Computed values

Formula  Case  Functional  Remark  Quadrupole coupling C_Q of ⁶⁷Zn [MHz]  Field-gradient asymmetry η
amorphous InGaZnO4 (cooled at 270 K/ps)  Zn atom (bonded to 4 O at 1.89 to 2.09 Å), defect-free, quenched sample 1  r2SCAN meta-GGA  such values missed their lab check; a learned potential made the glass  -26.5  0.66